Computed values

Formula  Case  Theory  Remark  Result
amorphous phase of In-Ga-Zn-O with 1:3:2 cation stoichiometry  Zn atom (bonded to 4 O; 2.36 Å from the defect) at an O vacancy holding one H (charge -1; as H on metal; the missing O was bonded to 3 Ga; nearest metals Ga at 1.4 Å, In at 2.1 Å, Zn at 2.4 Å, Ga at 3.3 Å and Ga at 3.4 Å)  r2SCAN meta-GGA  not checked against measurements; a learned potential made the glass; metals trap two of the electrons, and in HSE06 such forms are almost never as stable as charge +1; without the cell's charged background, about 0.2 eV higher per unit of positive charge; with the core hole its sign may differ  initial-state Zn 1s core-level shift (CLS) from the mean Zn binding energy in the defect-free film 0.12 eV; initial-state contribution to the Zn 1s binding energy shift, referenced to the same atom with no defect present 0.07 eV
gas-phase dissociative electron attachment e⁻ + SbH2(SiMe3) → SbH(SiMe3) + H⁻  -  B2GP-PLYP-D3(BJ)//ωB97X-D3(BJ)  not checked against measurements  minimum energy thermochemically required for the reaction at 0 K 2.19 eV
bare (111)-oriented silver surface  surface Ag atom (bonded to 9 Ag; level with the surface's top heavy atom; one of 16 alike)  r2SCAN ΔSCF on r2SCAN+rVV10 geometries  -  binding energy E$_{b}$ of the silver 3d5/2 level with respect to the Fermi energy after calibration to one experimental line 368.14 eV; Ag 3d5/2 BE shift from the substrate signal -0.18 eV; initial-state component of the Ag 3d5/2 binding energy shift with respect to the substrate line -0.29 eV; final-state (screening) contribution to the Ag 3d5/2 binding energy shift from the substrate line 0.11 eV
Al-doped tetragonal (P42/nmc) ZrO$_{2}$ with Al on 6.25% of cation sites and compensating vacancies on 1.56% of O sites  clamped to the polar phase's (111) plane at +3% biaxial strain, in its own lowest orientation, one quasi-random Zr30Al2O63 cell  DFT-LDA  the same calculation in r2SCAN+rVV10 missed its lab check; the tetragonal cell is distorted, and is tetragonal only on average  energy difference ΔE w.r.t. the monoclinic (m) film 5.8 meV per formula unit